crystal & symmetry & system & functional & remark & work function [eV] \\
\hline
FeTiSb & - & slab model of the (110) surface, approximately 8 Å thick & GGA-PBEsol & - & 4.2 \\
NiPt₅Si₃ (010) & Amm2 & slab thickness = 22.5 Å & r²SCAN & - & 5.2 \\
Co4HfZrSi4 & C2/m & (010) surface, 7.5 Å film & GGA-PBE & - & 4.5 \\
gold (Au) & - & slab model of the (111) surface, approx. thickness 12 Å, Ag instead of the outermost Au & GGA-PBE & - & 4.6 \\
Ca2CuO3 & Immm & (001) surface, 18.1 Å film & DFT-LDA & - & 2.7 \\
strontium (Sr) & - & slab model of the (311) surface, approx. thickness 8 Å, Pb instead of the outermost Sr & DFT-LDA & doubtful & 2.9 \\
W2MoSi6 & Immm & (001) surface, 4.8 Å film & DFT-LDA & - & 5.0 \\
Ru & - & (10-10) film, about 9 Å thick, with Pd for the outermost Ru & PBE+D2 & - & 4.9 \\
FeOCl-type titanium nitride iodide & - & two-dimensional structure, N = 2 layers & PBE+rVV10L & doubtful: the k-mesh, or the interpolation on it, may be too coarse & 5.3 \\
TiHfSi₂ (010) & P2₁/m & slab thickness = 7.4 Å & GGA-PBEsol & - & 3.8 \\
RuAl & - & (110) film, about 11 Å thick, with Ta for the outermost Al & r²SCAN & - & 4.9 \\
HfTiN2 & P-6m2 & (11-20) surface, 6.1 Å film & GGA-PBEsol & - & 3.9 \\